ZnAuZrHf (P4mm, #99) by PET-OMat-S (machine-learned potential) → lowest optical phonon at the zone centre (negative if imaginary) 78.27 cm⁻¹